When Pd7CuAu (No. 8) is calculated with optB86b-vdW, the average DOS within approximately ±0.4 eV of the Fermi level is 1.396 states/eV per atom. We ran BLYP on Y-site Hf in YCo2AlC (No. 63) (1 in 6) and found that its average DOS within approximately ±0.4 eV of the Fermi level is 0.602 states/eV per atom. When a neutral Cu vacancy (site 3 of 4) in AuCu3Sn4 (No. 164) (48-atom cell) is calculated with DFT-HSE06, the average DOS within approximately ±0.4 eV of the Fermi level is 0.298 states/eV per atom. We ran DFT-PBEsol on Zr4Ti2NbN7 (No. 166) and found that its average DOS within approximately ±0.4 eV of the Fermi level is 0.381 states/eV per atom, its isotropic shear modulus μ (Hill approximation) is 165.3 GPa, its VRH-averaged elastic modulus E is 415.0 GPa, its stiffness matrix element C11 is 484.3 GPa, its stiffness matrix element C12 is 158.8 GPa and its stiffness matrix element C13 is 199.6 GPa.